First-principles data

We ran r2SCAN on the (10-11) surface of Al3V3O8 (space group R3m) and found that its surface energy is 2.0 J/m².